DFT results

Cu5Ga4Sr2 (Fmmm)
functional: r²SCAN
reflectance (450 nm): 53 %
reflectance (550 nm): 59 %
reflectance (633 nm): 60 %
reflectance (650 nm): 61 %

LaYbS3 (Cmcm)
functional: r²SCAN
reflectance (450 nm): 22 %
reflectance (550 nm): 21 %
reflectance (633 nm): 19 %
reflectance (650 nm): 19 %

CuMg6Pd5 (Immm)
functional: r²SCAN
reflectance (450 nm): 50 %
reflectance (550 nm): 66 %
reflectance (633 nm): 76 %
reflectance (650 nm): 78 %

Au4Cu4Ga (I4/mmm)
functional: r²SCAN
reflectance (450 nm): 55 %
reflectance (550 nm): 64 %
reflectance (633 nm): 79 %
reflectance (650 nm): 82 %

InS2Zr (P-3m1)
functional: r²SCAN
reflectance (450 nm): 41 %
reflectance (550 nm): 25 %
reflectance (633 nm): 20 %
reflectance (650 nm): 28 %

Ag4Sn2Te5 (R-3m)
functional: r2SCAN+rVV10
reflectance (450 nm): 55 %
reflectance (550 nm): 51 %
reflectance (633 nm): 49 %
reflectance (650 nm): 49 %

Ga3IrSc3Sn2 (P-62m)
functional: r²SCAN
reflectance (450 nm): 56 %
reflectance (550 nm): 48 %
reflectance (633 nm): 51 %
reflectance (650 nm): 51 %

Cu2Hf (P6/mmm)
functional: r²SCAN
reflectance (450 nm): 51 %
reflectance (550 nm): 64 %
reflectance (633 nm): 65 %
reflectance (650 nm): 65 %